Simulation summary

When Li₅S₃ (space group I4/mmm, no. 139) is calculated with r²SCAN, the net magnetization is 0.00 μ_B/atom. When Ni₃Na₆O₁₀ (space group C2/m, no. 12) is calculated with r²SCAN, the net magnetization is 0.11 μ_B/atom.